[DFT (r2SCAN)] Y3Mg3RhIr2 in P-62m, #189: ΔE_f = -0.69 eV atom⁻¹
[r²SCAN+rVV10] K3Ta2S11 in C2/c: ΔE_f = -1.00 eV atom⁻¹
[DFT (r2SCAN)] Dy2Cu2In in P4/mbm: ΔE_f = -0.46 eV atom⁻¹
[DFT (r2SCAN)] SrHf(PO4)2 in P-3, #147: ΔE_f = -3.06 eV atom⁻¹
[r²SCAN+rVV10] C30H30CoN4O10 in P-1, #2: ΔE_f = -0.19 eV atom⁻¹
[DFT (r2SCAN)] thulium formate in R3m, #160: ΔE_f = -1.55 eV atom⁻¹
[r²SCAN+rVV10] Cr2TiSe6 in C2/m, #12: ΔE_f = -0.85 eV atom⁻¹
[DFT (r2SCAN)] K2PaIrO6 in Fm-3m: ΔE_f = -2.28 eV atom⁻¹
[DFT (r2SCAN)] Rh3Pt3Zn2 in Pmmm, #47: ΔE_f = -0.27 eV atom⁻¹
[DFT (r2SCAN)] Ti4InAl in C2/m, #12: ΔE_f = -0.25 eV atom⁻¹
[DFT (r2SCAN)] Pb3UO6 in Pnma, #62: ΔE_f = -2.12 eV atom⁻¹
[DFT (r2SCAN)] KAl3(SO4)2(OH)6 in R-3m: ΔE_f = -2.00 eV atom⁻¹; vs measured: formation enthalpy -5169.8 kJ/mol (alunite, 298 K, synthetic, almost stoichiometric)
[r²SCAN+U] copper uranate in P21/c, #14: ΔE_f = -2.50 eV atom⁻¹
[r²SCAN+U] K2MnP2O7 in P21/c, #14: ΔE_f = -2.53 eV atom⁻¹
[r²SCAN+U] Ca2CuIrO6 in C2/m, #12: ΔE_f = -1.88 eV atom⁻¹
[DFT (r2SCAN)] Y2MgGeC in P4/mmm, #123: ΔE_f = -0.59 eV atom⁻¹